Calculated properties

r²SCAN run on monoclinic Cs1 N2 O6 Tl1 (C2/c) finished: field gradient Vzz (N) = -0.26 ×10²¹ V/m², field gradient's asymmetry (N) = 0.65, quadrupole coupling size (N) = 0.129 MHz, highest NQR line (N) = 0.118 MHz
r²SCAN run on cubic Er3 Ni6 Si2 (Im-3m) finished: permittivity at 633 nm (ε1) = -13, permittivity at 633 nm (ε2) = 29